Al-for-In substitution with H introduced near the bixbyite In2O3(001)/amorphous Al2O3 heterointerface, site in bixbyite In2O3, depth 6.6 Å, origin at interface 1
functional: HISS
remark: one site in one model; its depth differs with its charge; the same calculation in HSE06 missed its lab check
+3/+1 transition level above the VBM of bixbyite In2O3: 1.25 eV

InGaZnO4 (R3m) with Lu on 25% of the Zn sites (3.1×10²¹ cm⁻³), crystal with Ga and Zn in separate layers, periodic array of neutral dopants, at the undoped r2SCAN lattice, no spin-orbit coupling
functional: LAK on r²SCAN geometries
remark: not checked against measurements; the valence band edge is ill-defined
energy of the lowest VBM-derived level in the doped crystal relative to the undoped VBM: -0.930 eV
spectral weight of the lowest sublevel of the split valence band edge: 21 %
doping-induced shift of the second-lowest VBM-derived level: -0.477 eV
Bloch spectral weight of the second level of the split VBM in order of increasing energy: 48 %

low-density amorphous InGaZnO4 (5.53 g/cm³), O atom (bonded to 1 In, 1 Ga and 1 Zn; 2.71 Å from the defect) at an O vacancy holding one H (charge +1; as H on metal; the missing O was bonded to 1 Ga and 2 Zn; nearest metals Zn at 2.1 Å, Ga at 2.2 Å, Zn at 2.5 Å, Zn at 3.3 Å and Ga at 3.8 Å)
functional: LAK on r²SCAN geometries
remark: such values missed their lab check; a learned potential made the glass; includes a lasting rearrangement of the glass
NQCC C_Q for ¹⁷O: 5.08 MHz

Rh(111)-supported Al4 cluster, unreacted on the surface
functional: GGA-PBEsol
remark: the same calculation in r2SCAN+rVV10 missed its lab check; a larger cell may hold a lower, longer shape
energy of the heaped or upright form less the flat-lying form: 1.79 eV

ZrSi2 (space group Cmcm, #63), vacant Si site, Si site, Wyckoff 4c, nearest neighbor Si, dNN = 2.60 Å
functional: r²SCAN
Ω_rel (supercell size: 216 sites): -1.8 Å³
vacancy-to-nearest-Si distance: 2.60 Å

vacancy-compensated La-doped Pca2₁ HfO2, La on 6.25% of cation sites and vacancies on 1.56% of O sites, (001) film, equibiaxial strain -2%, one SQS realization, cell contents Hf30La2O63
functional: r²SCAN+rVV10
mass density ρ: 10.477 g/cm^3
effective polar optical phonon frequency: 311 cm⁻¹

atomic F adsorbed on GaN(10-10), with one F on each top Ga and one H on each top N, 1.01 adsorbates per nm²
functional: r²SCAN+rVV10
remark: not checked against measurements; the program warned about an electronic state; a self-trapped state could be lower; the gap nearly closes, so it's sensitive to the cell and method
ΔE_ads (negative means binding): -1.58 eV
energy of adsorption from half an isolated F2 molecule: -0.72 eV

zinc-blende InP, substitutional Sn on the P site, net charge -1 per defect, number density 1 x 10^20/cm^3, scattering by free charge carriers excluded
functional: r²SCAN + T-matrix and Boltzmann transport
remark: this method missed its lab check on dopants that give free carriers; the defect's scattering is probably a little low
lattice thermal conductivity at 300 K with a boundary scattering length of 20 nm: 3.75 W/m·K
lattice thermal conductivity at 300 K with a boundary scattering length of 100 nm: 8.15 W/m·K
lattice thermal conductivity at 300 K with a boundary scattering length of 1000 nm: 15.6 W/m·K